Simulation summary

| Crystal | System | Method | Remark | Result |
|---|---|---|---|---|
| near-surface N out-diffusion in Ir(111) | nitrogen overlayer of 5.2 atoms/nm² (3 per cell), most loosely bound atom migrating from its most stable interstitial site in the top 2.15 Å to its most stable adsorption site, others left adsorbed | r2SCAN+rVV10 on rescaled rev-vdW-DF2 geometries | not checked against measurements | effective barrier for the overall process, ZPE not included 0.57 eV |
| hydroxylated α-cristobalite SiO₂(101) with 4.9 single silanols per nm² | reaction O-TaCl4* + ZnEt2 → O-TaEtCl3* + ZnEtCl (ligand swap with a co-reactant; following O-H* + TaCl5 → O-TaCl4* + HCl; the grafted Ta is bonded to one O and one OH of the surface), periodic surface cell, 1.63 nm² | HSE06-D3(BJ)//r2SCAN+rVV10 | not checked against measurements; no saddle was found; the barrier from the intact adsorbed state is unknown | overall energy barrier including desorption (largest rise from any state to a later one) 0.79 eV |
| Si(100)-(2×1) passivated with one F per dimer atom (two per dimer) | etch step (*Si)2(*SiF)Si• + Cl2(g) → (*Si)2(*SiF)SiCl + Cl(g) (the dangling bond taking Cl from Cl2), 1.18 nm^2 surface supercell | HSE06-D3(BJ)//r2SCAN+rVV10 | this method missed its lab check on barriers; no saddle was found; other bonds change too; semilocal DFT tends to lower or remove radicals' barriers; the barrier from the intact adsorbed state is unknown; the path was followed in a higher electronic state | overall barrier including desorption (largest rise from any state to a later one) 1.79 eV |
| Rh(111) + 4.0 F nm⁻² (terrace) | etch step *RhF + *F → RhF2(g) (the Rh is an adatom, and takes F from the terrace), 0.99 nm^2 surface supercell | r2SCAN+rVV10 | not checked against measurements; r2SCAN+rVV10's magnetism here may be an artefact; the open-shell product is less sure; the saddle may be that of another motion | overall barrier including desorption (largest rise from any state to a later one) 3.40 eV |